Calculated properties

Compound  Symmetry  Case  Functional  Remark  Result  experiment
B2 IrAl  -  substitutional Zn on the Al site, 1 in 16  DFT (r2SCAN)  -  substitutional energy 0.9 eV  -
ordered Mg0.5Zn0.5O(11-20)  R3m, rhombohedral  9.8 Å film  DFT (LDA)  -  calculated band gap Eg 1.7 eV  Mg0.5Zn0.5O (alloy): band gap = 4.5 eV (film)
NbMo2Al  Ama2, orthorhombic  -  PET-MAD-S 1.6 (machine-learned potential)  -  E_f -0.3 eV/atom  -
Ga2AlAs3(010)  Imm2, orthorhombic  6.0 Å film  DFT (LDA)  -  E_vac − E_CBM 5.2 eV  -
Au2CuSn3  P-3m1, trigonal  -  DFT (PBEsol)  -  a-axis lattice constant 4.267 angstrom; unit-cell parameter c 16.04 angstrom  -
CrN  I4/mmm  neutral N vacancy, 32-atom cell, Cr-rich  DFT (LDA)  -  energy of formation -0.2 eV  -
CoAl2  I4/mmm  -  WC  -  density of states within about 0.2 eV of the Fermi energy 0.468 states/eV per atom; avg. Fermi velocity vF 3.332 10⁵ m/s  -
BaSrZrSnO6  I-4  -  rigid-ion Morse (force field)  doubtful  B0 158 GPa  -